Simulation summary

Crystal  Symmetry  Method  Remark  Formation enthalpy [eV/atom]
Sn3Ge2Pb9  R3m  DFT (PBE)  -  0.22
Mg2CdZn5Te8  R3m  LAK  doubtful: it includes the strain energy of another functional's geometry  -0.68